Neutral V_Sn in rhombohedral ordered Sn0.5Ge0.5Se0.5Te0.5 (R3m, No. 160) (28-atom cell, from the pure elements) was studied in PBE (remark: doubtful), where its defect formation energy equals 0.97 eV. Within PBE, neutral V_Si (site 3 of 3) in monoclinic ordered PdNiGe0.5Si1.5 (Pm, No. 6) (32-atom cell, from the pure elements) is found to have a defect formation energy of 1.08 eV. Neutral V_O in paratellurite (tellurium dioxide) (24-atom cell, Te-rich) was studied in PBE+D3, where its defect formation energy equals 0.95 eV. Within PBEsol, neutral V_In in rhombohedral ordered In0.5Ga0.5P (R-3m, No. 166) (28-atom cell, from the pure elements) is found to have a defect formation energy of 1.96 eV.